crystal	symmetry	case	method	atomic volume [Å³ per atom]
GaAlSe3	Cc	-	LDA	23.7
AgCaCuSi2	I-4m2	at 4.5 GPa	HSE06	17.0